compound; case; theory; remark; bond cleavage energy at 0 K [eV]
gas-phase dissociation SeMe(OtBu) → Se(OtBu) + CH3; -; r²SCAN-D4//ωB97X-D3(BJ); not checked against measurements; 2.30
gas-phase reaction NbF5(C5H5N) → NbF5 + C5H5N; py: pyridine; r²SCAN-D4//ωB97X-D3(BJ); not checked against measurements; 1.28
gas-phase dissociation PdH(hfac) → Pd(hfac) + H; hfac: hexafluoroacetylacetonato; PBE0-D3(BJ)//ωB97X-D3(BJ); not checked against measurements; 2.04
gas-phase dissociation MgCp2(NH3) → MgCp2 + NH3; -; B2GP-PLYP-D3(BJ)//ωB97X-D3(BJ); not checked against measurements; 0.35
gas-phase dissociation CoF(iPr-amd) → Co(iPr-amd) + F; iPr-amd: N,N'-diisopropylacetamidinato; r²SCAN-D4//ωB97X-D3(BJ); not checked against measurements; 5.66
the gas-phase dissociation CoCp(C2Me2)(CO) → Co(C2Me2)(CO) + Cp; C2Me2: 2-butyne; ωB97M-V//ωB97X-D3(BJ); "not checked against measurements; the double hybrid and the other functionals disagree"; 2.96
gas-phase dissociation MnCp(CO)(PF3) → Mn(CO)(PF3) + Cp; -; ωB97M-V//ωB97X-D3(BJ); "not checked against measurements; a ground state's spin is unsure"; 3.97
gas-phase dissociation Y(NMe2)2(OH) → Y(NMe2)2 + OH; -; PBE0-D3(BJ)//ωB97X-D3(BJ); not checked against measurements; 5.17
gas-phase dissociation MoCl2(NCMe)2 → MoCl(NCMe)2 + Cl; NCMe: acetonitrile; PBE0-D3(BJ)//ωB97X-D3(BJ); not checked against measurements; 2.90
the gas-phase dissociation Nb(iPr)F4 → NbF4 + iPr; -; ωB97M-V//ωB97X-D3(BJ); not checked against measurements; 2.06
gas-phase dissociation TaO(OH)(OtBu)2 → TaO(OH)(OtBu) + OtBu; -; ωB97M-V//ωB97X-D3(BJ); not checked against measurements; 5.18
gas-phase dissociation Ni(dmae)2 → Ni(dmae) + dmae; dmae: 2-dimethylaminoethoxo; ωB97M-V//ωB97X-D3(BJ); "not checked against measurements; the double hybrid and the other functionals disagree"; 4.45